Calculated properties

When Li2TiF6 (P-31m) is calculated with r2SCAN, the calculated energy gap is 5.22 eV.

When Mg$_6$SnZr (Amm2, orthorhombic) is calculated with r2SCAN (remark: doubtful), the DOS near E$_F$ (about ±0.2 eV) is 0.565 states/eV per atom.

When Cd3ZnS3Se (P3m1) is calculated with r2SCAN, the calculated smallest direct gap is 1.262 eV.

When Cu$_2$Lu$_2$S$_3$Se$_3$Sr$_2$ (Cm, monoclinic) is calculated with WC (remark: doubtful: it includes the strain energy of another functional's geometry), the alloy formation enthalpy from the Cmcm parent compounds SrLuCuSe$_3$ and SrLuCuS$_3$ is 4.433 meV/atom.

When CuNaS (P$\bar{6}$m2, hexagonal) is calculated with revTPSS, the formation energy from the elements is -0.58 eV atom⁻¹.

We ran SevenNet-l3i5 (machine-learned potential) on Ca4Ag3AuAs4 (Imm2) and found that its formation energy from the elements is -0.78 eV atom⁻¹.

We ran rev-vdW-DF2 on Br$_4$In$_3$K (Cmmm, orthorhombic) (remark: doubtful) and found that its harmonic mean of the directional hole effective masses is 0.286 m0.

We ran optB88-vdW on LuNaPo$_2$ (R$\bar{3}$m, rhombohedral) and found that its lowest q = 0 optical phonon frequency ν$_{opt}$ (minus sign if imaginary) is 70.08 cm^-1.

When CdMgO$_2$ (R3m, rhombohedral) is calculated with PET-OMat-S (machine-learned potential), the lowest q = 0 optical phonon frequency ν$_{opt}$ (minus sign if imaginary) is 91.05 cm^-1, the lattice thermal conductivity at 300 K, averaged over x, y and z is 24.08 W/mK, the κ$_L$ perpendicular to c at 300 K is 27.73 W/mK, the lattice thermal conductivity κ$_L$ along c at 300 K is 16.78 W/mK and the mean κ$_{lat}$ of the monoisotopic crystal at T = 300 K is 25.86 W/mK.

We ran SCAN on As$_2$Cl$_9$Cs$_3$ (P$\bar{3}$m1, trigonal) and found that its calculated energy gap is 2.86 eV.

We ran LMBJ on Al$_4$As$_3$GaP$_2$ (I$\bar{4}$m2, tetragonal) (+1.5% uniaxial strain along [110], other dimensions held) and found that its calculated energy gap is 2.19 eV.

We ran PBEsol on C$_4$TaTi$_3$ (Cmmm, orthorhombic) and found that its Θ$_D$ (elastic) is 802.6 K.